Simulation summary

Within HSE06 hybrid DFT, Co-doped wurtzite ZnO with Co on 33.3% of cation sites (σ = 0, single SQS configuration, Zn₃₂Co₁₆O₄₈) (remark: the same calculation in r2SCAN+rVV10 missed its lab check; an electronic state is unsure) is found to have an in-plane optical dielectric constant (perpendicular to c) of 3.85 and an extraordinary component of the high-frequency dielectric tensor, E ∥ c of 3.89.